Simulation summary

rev-vdW-DF2 run on TaCl5* on Al-terminated Al3Ta(110) precovered by C2H5* at 5.0 nm⁻², A = 1.4 nm² finished: net Bader charge on the adsorbate = -0.07 e, work function change on adsorption = 0.20 eV, highest harmonic wavenumber of the adsorbate = 399 cm-1
GGA-PBEsol run on S in fcc Ir (at the Σ5 (001) twist GB), areal solute density 1.35 atoms/nm² (remark: the same calculation in r2SCAN missed its lab check) finished: segregation energy from its most stable site in bulk Ir (negative if bound) (most stable site) = -1.63 eV
rev-vdW-DF2 run on the reaction Rh(CH2CHCH2)3(g) + Al(CH3)3(g) → RhAl(s) + 5/2 CH3CHCH2(g) + 9/4 C2H4(g) (remark: this method missed its lab check, putting depositions too far uphill) finished: electronic reaction energy = -2.21 eV, reaction free energy with each gas at 1 bar (200 °C) = -4.17 eV, reaction free energy with each gas at 1 bar (300 °C) = -4.56 eV, reaction free energy with each gas at 1 bar (400 °C) = -4.95 eV
r2SCAN-D4/SMD//B3LYP-D4 run on Ga–N bond cleavage in Ga(OH)F(H2O)-NHGa(OH)2(H2O) (a cluster model of GaN) by HF together with H3O⁺ in aqueous solution, 3 extra explicit H2O, [preassociated etchant] = 1 M, via initial coordination of the entering group to the metal (remark: this method missed its lab check; the metal has fewer neighbors than in many solids, so may react far more easily than its film; the metal may hold too few waters; ωB97M-V's barriers on metals are below measured ones; forms with a further bridge, which can be much lower, were left out) finished: Gibbs energy barrier at 25 °C (largest rise from the reactants or any minimum reached first) = 73.9 kJ/mol, log10 of the Eyring rate per bond in s⁻¹ (25 °C, 1 mol/L of preassociated etchant) = -0.1
r²SCAN run on AlN, Ca_Al-H_i pair, charge +1, C1 symmetry, local vibrational mode: the highest of 3, mainly a stretch of N-H finished: anharmonic fundamental wavenumber (along this mode alone) = 3181 cm-1, anharmonic first-overtone wavenumber = 6199 cm-1, anharmonic fundamental wavenumber (with D in place of H) = 2352 cm-1, anharmonic H/D wavenumber ratio = 1.353, anharmonic change of the wavenumber (from the harmonic one) = -4.7 %
r2SCAN on HSE06 geometries run on monoclinic HfO2, Mg_Hf-W_Hf pair, charge -2, spin 1, about C1 symmetry, nucleus: O with 1 Hf at 1.99 Å, 1 W at 2.00 Å and 1 Mg at 2.03 Å, 2.0 Å from the atom with the most spin (remark: in a test radical the isotropic part was over 25% off the all-electron value) finished: isotropic ¹⁷O hyperfine coupling a = -3.23 MHz, axial ¹⁷O hyperfine coupling b (A∥ = a + 2b) = -2.13 MHz
PBEsol on rescaled r2SCAN geometries run on C (Fd-3m), cleavage along the (310) plane, one atomic layer split between the two cleavage faces (remark: not checked against measurements; may be of another magnetic state) finished: relaxed work of separation (both faces together, in the 1×1 cell) = 11.82 J/m²
r²SCAN run on amorphous In-Ga-Zn oxide (In:Ga:Zn = 1:3:6), O atom (bonded to 1 In, 1 Ga and 2 Zn at 1.88 to 2.18 Å), defect-free, quenched sample 5 (remark: such values missed their lab check; a learned potential made the glass) finished: quadrupole coupling C_Q of ¹⁷O = 2.29 MHz, field-gradient asymmetry η = 0.49
rev-vdW-DF2 run on the reaction Ti(CH3CH(CH3)O)2* → Ti(CH3CH(CH2)O)(CH3CH(CH3)O)* + H* on Si/Ti-terminated Ti5Si3(0001) (remark: this method puts whole depositions too far uphill; the program warned about an electronic state) finished: reaction energy (each species adsorbed separately) = -1.59 eV
PBE0-D3(BJ) on r2SCAN+rVV10 geometries run on hydrogenated amorphous silicon, with 10% H (modelled as H12Si108), reaction Si-H + CH3OH → Si-OCH3 + H2 of one molecule with one Si-H bond, at one 1.5 Å bond picked for a low transition state, with the attacked Si bonded to H at 1.50, Si at 2.32, Si at 2.36 and Si at 2.37 Å, and the leaving H to 1 Si (remark: a learned potential made the glass) finished: computed gap of the cell at Γ (before the molecule comes) = 2.23 eV, computed gap of the cell at Γ (with the molecule beside it, before it reacts) = 2.15 eV, computed gap of the cell at Γ (at the transition state) = 2.20 eV, computed gap of the cell at Γ (in the product) = 2.22 eV
r²SCAN run on amorphous multicomponent oxide with In, Ga and Zn cations in a mole ratio of 3:2:1, In atom (bonded to 6 O; 3.64 Å from the defect) at an O vacancy (charge 0; the missing O was bonded to 1 In, 1 Ga and 1 Zn; nearest metals Zn at 2.1 Å, In at 2.3 Å, Ga at 2.5 Å, Ga at 2.6 Å and Zn at 3.2 Å) (remark: such values missed their lab check, which had only other elements; a learned potential made the glass) finished: quadrupole coupling C_Q of ¹¹⁵In = 216 MHz, field-gradient asymmetry η = 0.83
r2SCAN+rVV10 run on GaF3(01-12) at its fivefold site, reaction Ga* + 3 F* + CO(g) → Ga vacancy + GaF3(CO)(g) at a top Ga atom (originally bonded to 5 F), 2.01 nm² cell (remark: not checked against measurements) finished: overall reaction energy per atom removed = 4.14 eV
r2SCAN+rVV10 run on bare Al(111), band of the skeletal bend at N bonded to Al, two C and Hf (mixed with the rock of CH3 bonded to N; the higher in wavenumber of 2 such; one mode per cell) at the reacting site after the step Hf(NMe2)4 → Hf(NMe2)3* + NMe2*, 1.1 nm² cell (remark: the product may have lower forms) finished: share of the named motion in the band = 41 %
HSE06 on r2SCAN geometries run on amorphous multicomponent oxide with In, Ga and Zn cations in a mole ratio of 2:3:1, O atom (bonded to 1 In and 2 Ga at 1.81 to 2.11 Å), pristine, quenched model 6 (remark: such values missed their lab check; a learned potential made the glass) finished: quadrupole coupling C_Q of ¹⁷O = 4.41 MHz
optB88-vdW//rev-vdW-DF2 run on HCOO adsorbed on the Ru(0001) surface precovered with 2.9 × 10^14 CH2CHCH2/cm², A = 1.02 nm² (remark: the same calculation in rev-vdW-DF2 missed its lab check on clean surfaces) finished: formation energy (against H2O(g), CH4(g) and H2(g)) = 0.28 eV, change in adsorption energy from the clean surface (positive if weaker) = -0.26 eV
r²SCAN run on non-crystalline In-Zn oxide of metal composition In:Zn = 2:1, In atom (bonded to 6 O; 3.71 Å from the defect) at interstitial H (charge -1; as a hydroxyl; nearest metals In at 2.2 Å, In at 2.5 Å, Zn at 2.5 Å, In at 2.9 Å and Zn at 3.2 Å) (remark: not checked against measurements; a learned potential made the glass; it may ionize in a larger cell; metals trap two of the electrons, and in HSE06 such forms are almost never as stable as charge +1; without the cell's charged background, about 0.2 eV higher per unit of positive charge; with the core hole its sign may differ) finished: initial-state In 1s binding-energy shift (relative to its element's mean in the defect-free film) = 0.02 eV, initial-state In 1s binding-energy shift (relative to the same atom without the defect) = -0.18 eV